TaNi3Pd3Al (Fmm2, No. 42) was studied in DFT (PBEsol), where its formation energy per atom equals -0.49 eV/atom.
Within MACE-MPA-0 (machine-learned potential), LaSm3N4 (Pm-3m, No. 221) is found to have a formation energy per atom of -1.48 eV/atom.
Within DFT (PBEsol), GaSn2Bi (I-42d, No. 122) is found to have a formation energy per atom of 0.07 eV/atom.
TiVS4 (I41md, No. 109) was studied in DFT-LDA (remark: doubtful: it includes the strain energy of another functional's geometry), where its formation energy per atom equals -1.12 eV/atom.